Q: What does r2SCAN give for Ra6Sb2Se3 (C2/m)?
A: The volume is 48.8 Å³/atom.

Task: estimate the r2SCAN+U result for Cr2O3 (Pbcn).
Answer: formation energy -2.33 eV/atom
In experiments on Cr2O3 (R-3c), the formation enthalpy is -1139.7 kJ/mol (298 K).

Q: What does r2SCAN give for MgSiAs2 (P21)?
A: The density is 3.58 g/cm³, the energy above competing phases is 14 meV/atom and the cohesive energy is 3.44 eV/atom.

Task: estimate the an independent-particle absorption spectrum (r2SCAN, shifted to HSE06's gap) result for Tl2MgO4 (P4122) (gap: HSE06, wavelength: 808, thickness: 500).
Answer: calculated height of the onset of absorption above the band gap 0.53 eV, refractive index at 808 nm 2.58 and birefringence at 808 nm 0.010

Q: What does PBE give for Ti2WOs3Si3 (Ima2)?
A: The net magnetic moment is 0.00 μB/atom.

Q: What does r2SCAN+rVV10 give for FeScO3 (Pnma)?
A: The volume is 11.0 Å³/atom.

Q: What does RPBE give for tetragonal PdBi2 (compare: structure)?
A: The band gap in RPBE is 0.00 eV.
Measurements on it find a band gap of 0 eV (β, a metal, no gap).

Task: estimate the PBE result for Ag2Ba2Te2S (R-3m).
Answer: net magnetic moment 0.00 μB/atom